Computed values

Formula	Symmetry	Case	observed	Theory	Result
Nb₃Se₂Te₄	P3m1	at a pressure of 4 GPa	-	rev-vdW-DF2	density of states within about 0.2 eV of the Fermi level 0.975 states/eV per atom
MgO2	Pa-3	-	formation enthalpy = -622 kJ/mol (298 K)	SevenNet-0 (machine-learned potential)	energy of formation -1.67 eV per atom
V3Ru	Cmcm	on the lattice of Ti3Ru	-	DFT-PBEsol	density of states within about 0.2 eV of the Fermi level 0.714 states/eV per atom
AgInAu	Ima2	-	-	DFT-PBEsol	energy of formation -0.09 eV per atom